Calculated properties

compound & symmetry & system & method & remark & result & experimental value \\
\hline
FeB & P-6m2 & - & HSE & - & calculated band gap 0.0 eV & FeB (Pnma): band gap 0 eV (a metal, no gap) \\
Zn4O3S & I-42m & at 8 GPa & GGA-PBEsol & doubtful & static dielectric constant 10 & - \\
Al₃NbRu₄ & Pmmm & - & WC & - & density of states within about 0.2 eV of the Fermi level 0.582 states/eV per atom & - \\
At₃CaNa & P6₃/mmc & - & GGA-PBEsol & - & lowest optical phonon at the zone centre (negative if imaginary) -78.56 cm⁻¹; mean electronic relative permittivity 4.206; long-wavelength refractive index (mean over directions) 2.051; birefringence (extraordinary less ordinary index) -0.041 & - \\
AuS₂Sc & P3m1 & - & GGA-PBEsol & - & electron effective mass 0.79 m_e & - \\
zinc silicate phase II & - & - & optB88-vdW+U & - & calculated smallest direct gap 3.257 eV & Zn2SiO4 (willemite, R-3): band gap 5.4 eV \\
AgRuZn₂ & P4/mmm & - & DFT-LDA & - & lowest optical phonon at the zone centre (negative if imaginary) 109.5 cm⁻¹ & - \\
K₂Se₃Sn & P-1 & -1% (001) biaxial strain & GGA-PBEsol & - & lowest optical phonon at the zone centre (negative if imaginary) 35.40 cm⁻¹; mean electronic relative permittivity 4.898; long-wavelength refractive index (mean over directions) 2.213 & - \\
AsGa₂In₂Sb₃ & Cm & under an applied pressure of 3 GPa & DD-RSH-CAM & - & calculated smallest direct gap 0.701 eV & - \\
Al₄Ga₂Sr & Cmmm & - & DFT-LDA & - & calculated band gap 0.0 eV & - \\
Li4OBr2 & I4/mmm & +2.25% uniaxial strain along [110], other dimensions held & r²SCAN & - & lowest optical phonon at the zone centre (negative if imaginary) 80.55 cm⁻¹ & - \\
B₂GeMgO₆ & R-3 & - & GGA-PBEsol & - & electron effective mass 1.05 m_e & - \\